Calculated properties

P42/nmc-phase Hf0.5Zr0.5O2 whose cation sites are 3.12% Y and whose anion sites are 1.56% H, relaxed lattice parameters and positions (zero stress), one Zr16Hf15YO63H SQS, no configurational averaging by DFT (LDA) (remark: the same calculation in r2SCAN+rVV10 missed its lab check) -> energy relative to the polar Pca21 phase 33.3 meV per formula unit
(101) face of α-cristobalite (SiO2) bearing 4.9 single silanols (≡Si–OH) per square nanometre, reaction O-Si(NCO)3* + NH3 → O-Si(NCO)2(NH2)* + HNCO (co-reactant's ligand exchange; following O-H* + Si(NCO)4 → O-Si(NCO)3* + HNCO; the grafted Si is bonded to one O of the surface), cell area 1.63 nm² by RPBE//r²SCAN+rVV10 (remark: not checked against measurements; the reference surface relaxed to a lower form) -> adsorption energy before reaction (negative if bound) -0.08 eV, reaction energy (from the separated reactants to the separated products, at the best site found) 0.03 eV
reaction Ni(CH2CHCH2)(Cp)* → Ni(Cp)* + CH2CHCH2* on Ni/Si-terminated NiSi(111) precovered with 2.6 Si per nm², supercell area of 1.16 nm² by harmonic transition-state theory on RPBE//rev-vdW-DF2 (remark: may be too fast, as any rise to the separated fragments isn't counted) -> log10 of the forward rate constant in s⁻¹ (200 °C) 8.3, log10 of the forward rate constant in s⁻¹ (300 °C) 9.2, log10 of the forward rate constant in s⁻¹ (400 °C) 9.8
ZB InP, Cl at the P position (Cl_P), neutral, off-site Cl, vacancy–interstitial-like, defect concentration 1×10²⁰ cm⁻³, 300 K, RTA by HSE06 (partly with r²SCAN force constants) + T-matrix and Boltzmann transport (remark: the same calculation in r2SCAN missed its lab check; rough, as an atom is too loosely held to be harmonic) -> phonon frequency (below which 50% of the heat is carried) 0.74 THz, phonon mean free path (below which 50% of the heat is carried) 430 nm
clean bixbyite-type In2O3(111), etch step SF4(g) → F (on 2 In) + SF3 (on 1 O) (SF4 breaking its S-F bond), cell area 1.78 nm² by r²SCAN+rVV10 (remark: charges from the smooth valence density) -> total Bader charge of the atoms that came from the gas (with the products adsorbed) -0.28 e
cubic GaP, Mn at the Ga position (Mn_Ga), charge 0, spin 2, about C3v symmetry, nucleus: Mn with 4 P at 2.40 to 2.42 Å, part of the defect and with the most spin by DFT-HSE06 (remark: transition-metal guests' couplings missed their lab check; the orbital term is left out, and may be large) -> isotropic ⁵⁵Mn hyperfine coupling a -74.4 MHz, axial ⁵⁵Mn hyperfine coupling b (A∥ = a + 2b) -8.21 MHz
oxygen interstitial close to the amorphous HfO2/amorphous InGaZn4O7 interface, in a-HfO2, 0.3 Å from interface 2, bonded to 1 O when q = +2 and to 1 Hf + 1 In + 1 Zn when q = -2 by DFT-r2SCAN (remark: one site in one model; shallow levels aren't counted; includes a wider rearrangement of the stack; the defect moves or rebonds away from this site; its depth differs with its charge) -> stable charge with the Fermi level at the VBM of amorphous InGaZn4O7 1 e, stable charge with the Fermi level at the CBM of amorphous InGaZn4O7 -2 e
the reaction SiCl2N(CH3)2* → SiClN(CH3)2* + Cl* on Mo/Si-terminated tetragonal MoSi2(110) by harmonic transition-state theory on r²SCAN+rVV10//rev-vdW-DF2 (remark: the same calculation in rev-vdW-DF2 missed its lab check on barriers; no saddle was found on the path) -> log10 of the forward rate constant in s⁻¹ (200 °C) 11.7, log10 of the forward rate constant in s⁻¹ (300 °C) 12.4, log10 of the forward rate constant in s⁻¹ (400 °C) 12.8, log10 of the backward rate constant in s⁻¹ (300 °C, per site at unit coverages) 9.1